Calculated properties

We ran HSE06+D3 on trigonal Bi4Sb2Se3 (space group P-3m1, trigonal) and found that its calculated electronic band gap is 0.67 eV.
When a nitrogen-for-oxygen substitution (NO) in monoclinic La2O2(O2) (space group C2/m, monoclinic) is calculated with r2SCAN, against HSE06's band edges, the donor transition level below the conduction band minimum is 3.30 eV, the acceptor energy level EA measured from the top of the valence band is 2.78 eV, the deepest defect transition level, from the nearer of the VBM and CBM is 2.50 eV, the defect-related photoluminescence (PL) peak energy is 1.70 eV and the defect capture barrier Eb (classical) is 0.68 eV.
We ran r2SCAN on monoclinic Sc2VTe4 (space group Cm, monoclinic) and found that its atomic volume is 27.9 Å³/atom.
We ran r2SCAN on trigonal CuZn3 (space group P3m1, trigonal) and found that its modulus of rigidity is 56 GPa and its Young's modulus is 144 GPa.
When the (201) surface plane of tetragonal CaPt2AlSi (space group P4/nmm, tetragonal) is calculated with r2SCAN, the work function Φ is 3.71 eV.
We ran the study of adsorption in HSE06+D4 (starting from r2SCAN's structures) on the (010) surface plane of orthorhombic Cu2CdSiSe4 (space group Pmn2_1, orthorhombic) and found that its adsorption energy of hydrogen from HSE06 with the D4 dispersion correction is 1.49 eV.
We ran r2SCAN on tetragonal Ag2BeSnSe4 (space group I-42m, tetragonal) and found that its magnetic moment is 0.00 Bohr magnetons per atom.
When Mg4Mo2O9 (space group P-3c1) is calculated with r2SCAN, the optical dielectric constant is 5.12, the minimum optical phonon frequency at q = 0 is 85 cm^-1, the max. Gamma-point phonon frequency (incl. LO/TO splitting) is 778 cm^-1 and the mean infrared-active phonon frequency is 243 cm^-1.
When LaPt4Ga6 (space group P-6m2) is calculated with r2SCAN, the ρ is 11.68 g/cm^3, the signed distance to the hull of all other phases (positive above) is 8 meV atom⁻¹, the cohesive energy per atom is 4.81 eV atom⁻¹ and the density of states at the Fermi level is 0.37 per eV per atom.
When the (11-20) surface plane of rhombohedral Bi2TeSe2 (space group R3m, rhombohedral) is calculated with r2SCAN+rVV10, the γ_surf is 0.57 J/m^2.
We ran r2SCAN on a neutral N vacancy in orthorhombic BeSiN2 (space group Pna21) (N-rich) and found that its E_form is 6.34 eV.
We ran HSE06 on tetragonal Sr15CdSn16O48 (space group I-42m, tetragonal) and found that its calculated electronic band gap is 3.48 eV.
We ran HSE06 on Sr12Lu23SbO48 (space group Cm) and found that its calculated Eg (with SOC) is 3.25 eV.
When tetragonal Nb4CoSi (space group P4/mcc, tetragonal) is calculated with r2SCAN, the magnetic moment is 0.00 Bohr magnetons per atom.
When cubic Ti4C3N (space group I-43m, cubic) (treated as non-magnetic) is calculated with r2SCAN, the atomic volume is 10.0 Å³/atom.
We ran rev-vdW-DF2 on the (31-1) surface plane of monoclinic ScTeSe4 (space group C2/m, monoclinic) and found that its work function Φ is 5.53 eV.